SrLa<sub>2</sub>BeN<sub>3</sub> (space group P4/mmm) was studied in DFT-PBEsol, where its cell volume per atom equals 16.8 A^3/atom.